{"formula": "amorphous HfO2 with 6.7 OH/nm²", "case": "reaction O-H* + HfCp(OMe)3 → O-Hf(C5H5)(OMe)2* + MeOH (HfCp(OMe)3 = (cyclopentadienyl)trimethoxohafnium) at a full inhibitor layer of (dimethylamino)trimethylsilane (bound by SiMe3(NMe2) + H* → SiC3H9* + C2H7N; 2.5 per nm²), 1.19 nm² supercell, gas pressure 10 Pa", "xc": "transition-state theory on ωB97M-V//r²SCAN+rVV10", "remark": "not checked against measurements; one patch of a glass that a learned potential made; with estimated vibrations", "k_B T² d ln k/dT for the reaction from the adsorbed state at 250 °C [eV]": 0.96, "log10[k(250 °C)/s⁻¹] for the adsorbed precursor state reacting": -2.0, "base-10 logarithm of the reverse rate coefficient in s⁻¹ at 250 °C": 9.4, "log10 of the reaction probability per surface collision at 250 °C": -11.6}
{"formula": "α-cristobalite SiO2(101) with 4.9 NH2 per nm²", "case": "reaction Mo(CO)6 → Mo(CO)5* + CO, 1.63 nm² cell, gas at 10 Pa", "xc": "transition-state theory on HSE06-D3(BJ)//r²SCAN+rVV10", "remark": "r2SCAN+rVV10 missed its lab check on sticking probabilities; the slab has a lower form; the surface is metastable, as it has a lower form", "k_B T² d ln k/dT for the reaction from the adsorbed state at 250 °C [eV]": 1.12, "log10[k(250 °C)/s⁻¹] for the adsorbed precursor state reacting": 1.9, "base-10 logarithm of the reverse rate coefficient in s⁻¹ at 250 °C": 5.6, "log10 of the reaction probability per surface collision at 250 °C": -10.4}
{"formula": "TiN(111) with a full monolayer of O at the next-layer N lattice sites and 1/3 ML H bonded to O", "case": "reaction Mo(C6H6)2 → Mo(C6H6)* + C6H6, 0.93 nm² supercell, gas pressure 10 Pa", "xc": "transition-state theory on rev-vdW-DF2//r²SCAN+rVV10", "remark": "this method missed its lab check on sticking probabilities; a lower path may exist; a structure isn't fully relaxed", "k_B T² d ln k/dT for the reaction from the adsorbed state at 250 °C [eV]": 1.71, "log10[k(250 °C)/s⁻¹] for the adsorbed precursor state reacting": -3.0, "base-10 logarithm of the reverse rate coefficient in s⁻¹ at 250 °C": 2.2, "log10 of the reaction probability per surface collision at 250 °C": -12.2}